Simulation summary

Compound & Case & Method & Bader atomic charge of the reacting yttrium atom in the transition-state structure [e] & Bader atomic charge of the reacting oxygen atom in the transition-state structure [e] & Bader atomic charge of the reacting hydrogen atom in the transition-state structure [e] & Bader atomic charge of the reacting nitrogen atom in the transition-state structure [e] \\
\hline
adsorbate-free Y2O3(111) (bixbyite) & ligand transfer O* + Hacnac → O-H* + acnac* (acnac = 4-iminopent-2-en-2-olate), which hands acnac to a top Y atom (originally bonded to 5 O), surface unit cell of 1.94 nm² & r2SCAN+rVV10 & 2.20 & -1.43 & 0.56 & -1.32 \\